We ran RPBE at r2SCAN's lattice on N_C–C_Si in 3C-SiC (3C, q = 0, C_3v) and found that its mean distance from C to 3 C neighbours (for the defect's C) is 1.562 Å and its mean distance from N to 3 Si neighbours (for the defect's N) is 1.783 Å.